r2SCAN on r2SCAN+rVV10 geometries predicts that the reaction Si-C + HBr → Si-Br + H-C of one molecule with one Si-C bond in Si32C16O48H32 supercell representing OSG (SiCOH) with one CH2 bridge per three oxygen bridges (mean over 3 typical bonds) (remark: barely checked against measurements; the glass is a bond-switching model; probably about 0.2 eV too low, to judge by coupled cluster on molecules) has a transition state energy E_TS (referenced to the free gas and pristine glass) of 1.80 eV and an energy barrier relative to the most stable pre-reaction complex at the bond of 1.80 eV. HSE06 ΔSCF on r2SCAN geometries predicts that an O atom (of a hydroxyl; neighbours Zn at 2.10 Å (which has 4 O), In at 2.15 Å (5 O), In at 2.23 Å (5 O); H at 1.016 and 2.27 Å; 1.02 Å from the defect) at two interstitial H from a split H2 (charge 0; as one H on metal and a hydroxyl; the metals nearest to either H are Zn at 1.8 Å, In at 2.0 Å, Zn at 2.5 Å, In at 2.6 Å and In at 2.6 Å) in In-Zn-O in the amorphous phase (In:Zn at. ratio 2:1) (remark: a learned potential made the glass) has a ΔE_B(O 1s) with respect to the pristine-film O average of 2.04 eV. RPBE on r2SCAN geometries predicts that the point defect Si_{B} in hexagonal ZrB2 (No. 191) (rich limits set by the pure elements or spontaneous vacancies, ignoring other compounds) (remark: not checked against measurements; may not be converged with the cell's size) has a dissolution energy of Si from bulk Si (Zr-rich) of 0.65 eV and a dissolution energy of Si from bulk Si (B-rich) of 2.14 eV. harmonic transition-state theory on rev-vdW-DF2 predicts that the reaction MoF5* → MoF4* + F* on Mo/Si-terminated tetragonal MoSi2(110) (remark: this method missed its lab check on barriers; it probably has a faster way to split) has a decadic logarithm of the forward rate coefficient in s⁻¹ at 200 °C of 8.6, a decadic logarithm of the forward rate coefficient in s⁻¹ at 300 °C of 9.4, a decadic logarithm of the forward rate coefficient in s⁻¹ at 400 °C of 10.0, a 300 °C reverse rate constant per site at unit coverages, log10(k/s⁻¹) of 3.3 and a log10 γ at 300 °C, γ = reaction probability per gas-surface collision of 0.0.